First-principles data

According to DFT (PBE), ordered CdS₀.₅Se₀.₅ (R3̄m) has a density of 6.261 g/cm³, a mean distance to the nearest neighbour of 2.796 Å, a lattice constant a of 3.976 Å, a lattice constant c of 19.52 Å and a mean distance from the Cd site to its 6 nearest neighbours of 2.814 Å.